Calculations on a surface O atom (bonded to Si, and to Si of the adsorbate; accepting an H bond from O; 0.2 Å below the adsorbate-free surface's top heavy atom) beside the adsorbed product of the step O-H* + SiMe3(NMe2) → O-SiMe3* + HNMe2 on α-quartz SiO2(10-10) with 7.6 vicinal silanols per nm² (adsorbate coverage of 0.76 per nm²) with r2SCAN+rVV10 (remark: the product may have lower forms) yield an O–Si bond length of 1.62 angstrom, an oxygen–silicon bond distance to the adsorbate of 1.70 angstrom and a H···A contact length of the accepted hydrogen bond (D = O) of 1.75 angstrom.